Formula; Space group; System; Functional; Remark; CBM depth below vacuum [eV]
W3MoS7Te; Cm; sheet, 1 layer; PBE0@PBE; doubtful; 2.98